With r2SCAN, we obtain for ZrNb2Ru5B2 in Cmmm, orthorhombic a zirconium 4d occupation number per atom of 2.8, a Zr 4d-band center vs. E_F (occupied states) of -2.78 eV, a niobium 4d occupation number per atom of 4.0, a Nb 4d-band center vs. E_F (occupied states) of -3.01 eV, a ruthenium 4d occupation number per atom of 7.2 and a Ru 4d-band center vs. E_F (occupied states) of -3.04 eV.
With r2SCAN, we obtain for Sr2CrPt4Ge3 in P-4m2, tetragonal a chromium 3d occupation number per atom of 5.0, a Cr 3d-band center vs. E_F (occupied states) of -1.62 eV, a platinum 5d occupation number per atom of 9.1, a Pt 5d-band center vs. E_F (occupied states) of -3.66 eV, a germanium 4s occupation number per atom of 1.5 and a Ge 4s-band center vs. E_F (occupied states) of -9.03 eV.
With r2SCAN, we obtain for Pt6Cu5Ga in Immm a gallium 4p occupation number per atom of 2.3 and a Ga 4p-band center vs. E_F (occupied states) of -4.73 eV.
Calculations on GdMgPd in P-62m, hexagonal with r2SCAN yield a gadolinium 5d occupation number per atom of 2.3, a Gd 5d-band center vs. E_F (occupied states) of -2.05 eV, a gadolinium 4f occupation number per atom of 7.0, a Gd 4f-band center vs. E_F (occupied states) of -5.67 eV, a palladium 4d occupation number per atom of 9.4 and a Pd 4d-band center vs. E_F (occupied states) of -3.42 eV.